Calculated properties

1. β-silicon nitride in P6_3/m, silver atom occupying a silicon lattice site, net spin 4 μB at charge +1 and 3 μB at charge 0: DD-r²SCAN (remark: the spin is unsure) ΔQ (+1/0) 1.42 amu^½ Å, largest atom displacement on changing charge state, +1/0 0.10 Å
2. Ge(100) (2×1) reconstructed surface with every dimer atom capped by one H, reaction Ge-H* + SiH3Cl → Ge-SiH2Cl* + H2, 1.28 nm² cell: optB88-vdW//r²SCAN+rVV10 (remark: not checked against measurements) reaction energy from the separated reactants to the adsorbed products -0.53 eV, overall energy change of reaction from isolated reactants to isolated products -0.47 eV, desorption energy E_des of the gas-phase product 0.06 eV
3. 4H-SiC in P63mc, Zr on C's site, 4H polytype, quasi-cubic (k) C site, charge +1, 1 unpaired electron, Zr relaxed off the site, no free-carrier scattering, 1e20 defects/cm³: r²SCAN + T-matrix and Boltzmann transport (remark: this method missed its lab check on dopants that give free carriers; the defect's scattering is probably a little low; leaves out scattering by the defect's spin or reorientation) mean defect-induced phonon scattering rate at 2 THz 1.1 ns⁻¹, mean defect-induced phonon scattering rate at 3 THz 9.0 ns⁻¹, mean defect-induced phonon scattering rate at 4 THz 120 ns⁻¹, mean defect-induced phonon scattering rate at 6 THz 210 ns⁻¹, mean defect-induced phonon scattering rate at 8 THz 230 ns⁻¹, mean defect-induced phonon scattering rate at 12 THz 250 ns⁻¹
4. N2O adsorbed on amorphous Al2O3 with 7.2 F per nm², coverage 0.90 per nm², intact: r²SCAN+rVV10 (remark: not checked against measurements; one small patch, and a learned potential made the glass; the surface is metastable, as it has a lower form) electronic adsorption energy ΔE_ads, exothermic negative -0.60 eV
5. the aqueous cleavage of the Ge-H bond of GeH(SiH3)(OH)-H (a cluster model of SiGe) by HF2⁻, 3 further explicit waters, etchant at 1 mol/L, associative path: LC-ωPBE-D3(BJ)/SMD//B3LYP-D4 (remark: this method missed its lab check) ΔG of the reactant complex vs. separated reactants (25 °C) 24.4 kJ/mol, G(TS1) − ΣG(isolated reactants) at 25 °C (Ge–F bond formation and 2 H transfers) 47.6 kJ/mol, free energy ΔG of the reaction intermediate referenced to infinitely separated reactants (adduct, 25 °C) 37.5 kJ/mol, G(TS2) − G(separated reactants) for the Ge–H bond-breaking and H-transfer step at 25 °C 124.4 kJ/mol, Gibbs free energy change from the separated reactants to the product complex at 25 °C 2.4 kJ/mol
6. one zirconium atom on an unsupported 1H-MoS2 monolayer with a pair of sulfur vacancies stacked directly above one another in the two faces: RPBE on r²SCAN+rVV10 geometries (remark: the same calculation in r2SCAN+rVV10 missed its lab check) depth of the deepest binding site below the free-atom energy (positive if bound) 5.54 eV, ΔE_TS for atom permeation, referenced to the gas-phase atom -1.25 eV, energy relative to an adatom on the pristine sheet at its deepest site -3.02 eV, energy relative to an adatom on the pristine sheet at the transition state for passing through 1.27 eV
7. α-cristobalite SiO2(101) surface with 4.9 single silanol groups per nm², band of the O-H stretch of weakly hydrogen-bonded OH bonded to Si (the higher in wavenumber of 2 such; 2 modes per cell) at the reacting site after the step O-H* + HfBr4 → O-HfBr3* + HBr, 1.6 nm² cell: PBEsol (remark: not checked against measurements; the product may have lower forms) infrared intensity per cell for polarization perpendicular to the surface 180 km/mol
8. NbSi2 (niobium disilicide) in P6_222, niobium antisite on the silicon site: r²SCAN + dilute-defect thermodynamics (remark: not checked against measurements) apparent defect formation energy at 300 °C, stoichiometric composition 3.55 eV, Arrhenius formation energy at 300 °C in Nb-rich material (0.2 at.% excess Nb) 0.00 eV, Arrhenius formation energy at 300 °C in Si-rich material (0.2 at.% excess Si) 6.89 eV
9. amorphous mixed oxide of indium, gallium and zinc in the atomic proportions 1:3:2, Ga atom (neighbours O at 1.82, 1.88 and 1.89 Å; nearest metal Zn at 3.05 Å; 1.66 Å from the defect) with the most spin in its sphere at an O vacancy (charge +1; the missing O was bonded to 2 Ga and 1 Zn; nearest metals Ga at 1.7 Å, Zn at 2.9 Å, Ga at 3.0 Å, Ga at 3.1 Å and Ga at 3.3 Å): r2SCAN (remark: a learned potential made the glass; this form is never the stable one in HSE06) l = 0 component of the spin population in the atom's PAW augmentation sphere 0.151 electrons, p component of the local spin magnetization in the PAW sphere 0.126 electrons, atomic d spin population ρ_d within the PAW radius 0.001 electrons
10. germanium-doped o-Hf0.5Zr0.5O2 (Pbcn), dopant content 37.5% of cation sites, stress-free, one quasi-random Ge12Hf10Zr10O64 cell: r²SCAN+rVV10 average Bader charge of Ge 2.54 e, average Bader charge of Hf 2.73 e, average Bader charge of Zr 2.69 e, average Bader charge of O -1.32 e
11. a-WO3 with 4.1 OH/nm² (W native oxide model), reaction Hf(NMe2)4 → Hf(NMe2)3* + NMe2* (Hf(NMe2)4 = tetrakis(dimethylamido)hafnium), 1.46 nm² cell, gas at 10 Pa: transition-state theory on optB88-vdW//r²SCAN+rVV10 (remark: r2SCAN+rVV10 missed its lab check on sticking probabilities; a lower path may exist; one patch of a glass that a learned potential made; the product can fall back, so it assumes a further step that takes 1 s; with estimated vibrations) common logarithm of the net per-site reaction rate in s⁻¹ at 150 °C, competition from other reactions ignored -0.6, common logarithm of the net per-site reaction rate in s⁻¹ at 250 °C, competition from other reactions ignored -0.8, common logarithm of the net per-site reaction rate in s⁻¹ at 350 °C, competition from other reactions ignored -3.1, common logarithm of the net per-site reaction rate in s⁻¹ at 450 °C, competition from other reactions ignored -5.3
12. an NbOI2-type monolayer of NbOCl2, in a form with the cell's two metals shifted opposite ways, on its own relaxed lattice: PBEsol (remark: not checked against measurements) E − E_polar 4.97 meV per 8-atom cell
13. gaseous GeMe3(OCH2CF3), name: trimethyl(2,2,2-trifluoroethoxy)germane: binary-encounter-Bethe (BEB) theory on Hartree-Fock orbitals with an ωB97M-V threshold (remark: not checked against measurements) maximum total EI cross section 18.9 Å², incident electron energy at maximum ionization cross section 88 eV
14. gaseous Mo(cod), name: (1,5-cyclooctadiene)molybdenum: r²SCAN-D4//ωB97X-D3(BJ) (remark: not checked against measurements; a ground state's spin is unsure) AIE 6.26 eV, EA (adiabatic) 0.54 eV, vertical photodetachment energy of the anion 0.50 eV
15. zincblende indium phosphide, complex formed by a vacancy on the indium sublattice and a hydrogen interstitial defect, charge -2, C3v symmetry: HSE06 at r²SCAN's lattice H-P bond distance at the defect in the 64-site cell with one k-point 1.417 Å
16. peroxide defect formed by hole self-trapping (charge state +2) in amorphous In-Ga-Zn-O (In:Ga:Zn = 1:4:1), on atoms within a few Å of an O site at the top of the valence band, originally bonded to Ga at 1.84 Å, Zn at 2.04 Å, Ga at 2.18 Å, In at 2.27 Å: r2SCAN (remark: a learned potential made the glass; not checked against measurements, and a related check on crystals missed; a single hole may be bound too weakly; one site in one model; includes a lasting rearrangement of the glass) effective two-electron correlation energy (U_eff) 0.16 eV
17. isolated Zr⁰–Cs⁰ atom pair, lowest electronic state found, the interaction energy over the bare nuclei's repulsion: scalar-relativistic r²SCAN (remark: not checked against measurements; r2SCAN's free Zr atom has a configuration that isn't the lowest in CCSD(T)) screening function Φ(R = 1.8 Å) 0.000817, screening function Φ(R = 2 Å) 0.000407, screening function Φ(R = 2.2 Å) 0.000185, screening function Φ(R = 2.4 Å) 7.11e-05, screening function Φ(R = 2.6 Å) 9.85e-06, screening function Φ(R = 2.8 Å) -2.55e-05
18. non-crystalline HfO2 layer over a non-crystalline InGaZnO4 underlayer, Zn atom (bonded to 4 O at 1.93 to 2.19 Å; 0.1 Å into the amorphous HfO2 from the interface) in a stack: PBEsol ΔSCF on HSE06 geometries (remark: atoms' shifts narrowly missed their lab check; one small model of the interface; the band offset between the layers probably has the wrong sign) Zn 2p CLS vs. mean BE inside a-InGaZnO4 -0.58 eV, Zn 2p BE shift due to initial-state effects, relative to the average BE inside the a-InGaZnO4 layer -0.54 eV, total minus initial-state Zn 2p core-level shift (both relative to the mean line inside the amorphous InGaZnO4) -0.04 eV
19. single Ti atom on freestanding monolayer 1H-WS2 with one W and three adjacent S atoms removed from the upper face, where it lands from above: r²SCAN+rVV10 Bader charge of Ti 1.47 e, Hirshfeld moment on Ti 0.00 Bohr magnetons, total magnetic moment 0 Bohr magnetons, shortest Ti–S distance d_min 2.31 Å, shortest Ti–W distance d_min 2.83 Å
20. (001)-oriented polar orthorhombic Hf0.5Zr0.5O2 (space group Pca2_1) between short-circuited boron-terminated TiB2(0001) electrodes, 8 cation planes thick, ordered alloy, AlB2-type TiB2 strained to fit the film, abrupt single-domain model, polarization counted from cubic fluorite: TASK on r²SCAN+rVV10 geometries (remark: the same calculation in r2SCAN+rVV10 missed its lab check; includes any change in the interface's bonding) electron barrier change ΔΦ_n upon polarization switching (away from the electrode minus toward it) -0.73 eV
21. 180° DW on (21-30) in wurtzite-type Al0.667Ga0.333N, an IDB* with a kink every 2½ cells, whose step moves those kinks, one random arrangement of 216 sites: r²SCAN+rVV10 mean bond length d_av of Al away from the domain wall 1.891 Å, mean bond length d_av of Ga away from the domain wall 1.942 Å, mean Al bond length at the domain wall 1.885 Å, mean Ga bond length at the domain wall 1.934 Å
22. bare cubic TaN(100), distorted, HfI4 adsorbed, 1.54 nm² cell, gas at 10 Pa: transition-state theory on rev-vdW-DF2//r²SCAN+rVV10 (remark: not checked against measurements; a structure isn't fully relaxed; its electronic state is in doubt; the ideal slab's distortion is peculiar to this cell) lg θ_eq for molecular adsorption at 250 °C, with no reactions considered 0.0
23. the aqueous cleavage of the Si-O bond of Si(OH)3-OZr(OH)3 (a cluster model of a silicate of Zr) by HF, 3 further explicit waters, etchant at 1 mol/L, associative path: PBE0-D3(BJ)/SMD//B3LYP-D4 (remark: this method missed its lab check; the metal has fewer neighbors than in many solids, so may react far more easily than its film; the metal may hold too few waters; forms with a further bridge, which can be much lower, were left out) Gibbs free energy barrier at 25 °C (largest rise from the reactants or any preceding minimum) 69.8 kJ/mol, decadic logarithm of the Eyring–Polanyi rate per bond in s⁻¹ at 25 °C with etchant at 1 mol dm⁻³ 0.6
24. gas-phase HN3 fragmenting into N2H and atomic nitrogen, parent molecule: hydrazoic acid: r²SCAN-D4//ωB97X-D3(BJ) (remark: not checked against measurements) ΔE_diss(0 K) 4.53 eV
25. polar orthorhombic (Pca21) HfO2 with La on 12.5% of the cation sites and compensating vacancies on 3.12% of the O sites, (001) film at -2% biaxial strain, one quasi-random Hf28La4O62 cell: r²SCAN+rVV10 (remark: not checked against measurements; the polar phase is strongly distorted) ⟨ε^S⟩, static relative permittivity 24.4, ε_zz^S (static, z along the film normal) 26.7, direction-averaged optical permittivity 4.69, static dielectric constant along the long a axis at fixed strain 21.8, clamped static relative permittivity along b 24.6, ε_33^S (static, polar axis c) 26.7
26. AlFI2(a) → AlFI(a) + I(a) on IrAl(110)-Al/Ir: harmonic transition-state theory on rev-vdW-DF2 (remark: this method missed its lab check on barriers) decadic logarithm of the forward rate coefficient in s⁻¹ at 200 °C 12.1, decadic logarithm of the forward rate coefficient in s⁻¹ at 300 °C 12.2, decadic logarithm of the forward rate coefficient in s⁻¹ at 400 °C 12.2, log10 of the reverse rate coefficient in s⁻¹ per surface site at 300 °C, for unit coverages of the reacting species 11.7, log10 of the probability of reaction per surface impingement from the gas at 300 °C 0.0
27. LiCo6Ge6 in P6/mmm, r2SCAN structure: HSE06 resistivity–mean free path product for transport along a, constant-λ approximation 51.1 ×10⁻¹⁶ Ω m², product of bulk resistivity and electron mean free path for current along c, with constant mean free path 6.49 ×10⁻¹⁶ Ω m², ρ_0λ from the directionally averaged conductivity in the constant-mean-free-path approximation 15.5 ×10⁻¹⁶ Ω m²
28. gas-phase EI fragmentation AlH2(CF3) + e⁻ → [AlH(CF3)]⁺ (rearrangement ion) + H + 2e⁻: ωB97M-V//ωB97X-D3(BJ) (remark: not checked against measurements) thermochemical reaction threshold ΔE(0 K) 9.67 eV
29. a Ga dangling bond (backed by three N) near the interface of Si3N4 on the polar faces of GaN, 0.6 Å into the GaN from interface 1, the Ga face, (0001), of GaN against Si3N4, Fermi level at the VBM of GaN, against H2 molecules: HISS (remark: one site in one model; not checked against measurements) formation energy of the defect in charge state +1 relative to the same site passivated by hydrogen -1.81 eV, formation energy of the defect in charge state 0 relative to the same site passivated by hydrogen 1.31 eV
30. Ir(hfac) adsorbed on Ir(211), hfac: hexafluoroacetylacetonate: rev-vdW-DF2 (remark: this method missed its lab check) E_f [Ir(s)/H2O(g)/CH4(g)/HF(g)/H2(g) references] 8.21 eV
31. Ba2N (dibarium nitride) in R-3m: RPBE + Boltzmann transport with electron-phonon scattering (remark: the same calculation in r2SCAN missed its lab check; without dispersion, so weakly bound layers or chains may lie too far apart) ρ_a(295 K), phonon-limited 53.8 uOhm cm, c-axis phonon-limited resistivity at 295 K 922 uOhm cm, phonon-limited ρ (295 K, from direction-averaged σ) 78.4 uOhm cm, electron mean free path at 295 K, ρλ/ρ_ph 4.48 nm
32. SiH2Cl2 on the bare (101) surface of anatase TiO2, coverage 0.86 per nm², intact: r²SCAN+rVV10 (remark: at best metastable, as a reacted form is lower in r2SCAN+rVV10) shortest Cl_ads–Ti_surf bond distance 2.95 Å, maximum adsorption-induced Si–Cl bond length change 0.022 Å, maximum adsorption-induced Si–H bond length change -0.008 Å